Within HSE06, BaCuCrAs2 (100) in I-4m2, tetragonal (slab thickness = 4.1 Å) (remark: doubtful: it includes the strain energy of another functional's geometry) is found to have a surface energy γ of 0.66 J m⁻².
The (100) facet of LaYSbO<sub>2</sub> in I4mm (9.8 Å thick film) was studied in MACE-MPA-0 (machine-learned potential), where its surface energy γ equals 0.65 J m⁻².
Within BLYP, the (0001) facet of D019 WIr<sub>3</sub> (4.4 Å thick film) is found to have a surface energy γ of 1.81 J m⁻².
The (001) facet of CaIrIn<sub>4</sub> in Pmma (7.4 Å thick film) was studied in HSEsol (remark: doubtful: it includes the strain energy of another functional's geometry), where its surface energy γ equals 1.08 J m⁻².
The (001) facet of MgCd<sub>4</sub>O<sub>5</sub> in I4/mmm (11.5 Å thick film) was studied in r²SCAN, where its surface energy γ equals 0.70 J m⁻².
The (100) facet of CdHg<sub>2</sub>S<sub>3</sub> in I-4m2 (4.1 Å thick film) was studied in MACE-MPA-0+D3(BJ) (machine-learned potential), where its surface energy γ equals 0.35 J m⁻².
The (100) facet of MgRh<sub>2</sub>Zn<sub>2</sub> in P4/mbm (6.9 Å thick film) was studied in PET-OMat-S (machine-learned potential), where its surface energy γ equals 1.42 J m⁻².
The (100) surface of Zr2Te in C2/m (7.6 Å film) was studied in r²SCAN, where its surface energy γ equals 0.86 J m⁻².